TASK predicts that complex of one oxygen vacancy and 2 hydrogen atoms near the a-Al₂O₃/a-InGaZnO₄ interface (0.4 Å into the amorphous Al2O3 from interface 2) (remark: one site in one model; shallow levels aren't counted; the passivant doesn't stay bonded at the defect; includes a wider rearrangement of the stack) has a lowest-formation-energy charge state with the Fermi level at the valence band edge of amorphous InGaZnO₄ of 4 e and a stable charge q with the Fermi energy at the amorphous InGaZnO₄ conduction-band edge of 2 e.
r2SCAN predicts that defect complex of an oxygen vacancy and an added nitrogen atom near the a-SiO₂/a-InGaZnO₄ heterointerface (model 2) (1.7 Å into the amorphous SiO2 from interface 1) (remark: one site in one model; shallow levels aren't counted) has a lowest-formation-energy charge state with the Fermi level at the valence band edge of amorphous InGaZnO₄ of 2 e and a stable charge q with the Fermi energy at the amorphous InGaZnO₄ conduction-band edge of 0.00 e.